Calculated properties

Crystal  System  Method  Remark  Result
OH-terminated amorphous HfO₂ (6.7 OH nm⁻²)  reaction [C4H9S]* + HfCp(NMe2)3 → NMe2* + [C4H9S]Hf(C5H5)(NMe2)2 (HfCp(NMe2)3 = (cyclopentadienyl)tris(dimethylamido)hafnium) at a full inhibitor layer of butanethiol (bound by BuSH + OH* → C4H9S* + H2O; 3.3 per nm²), less one molecule per cell,, 1.19 nm² cell  ωB97M-V//r2SCAN+rVV10  not checked against measurements; one patch of a glass that a learned potential made; the separated products may be too high  reaction energy including product desorption, relative to the separated reactants 1.49 eV
dissociation of RuO(acac)* into Ru(acac)* and O* on Ru(10-15)  acac: acetylacetonate  harmonic transition-state theory on rev-vdW-DF2  this method missed its lab check on barriers  log10 of the forward rate constant in s⁻¹ at 200 °C 6.2; log10 of the forward rate constant in s⁻¹ at 300 °C 7.4; log10 of the forward rate constant in s⁻¹ at 400 °C 8.2; log10 of the reverse rate coefficient in s⁻¹ per surface site at 300 °C, for unit coverages of the reacting species 4.6